Calculated properties

NaMgAlF6 [P-6c2] / r2SCAN meta-GGA / volume: 12.1 Å³/atom
Tl2Zn3S4 [Ibam] / r2SCAN meta-GGA / volume: 23.0 Å³/atom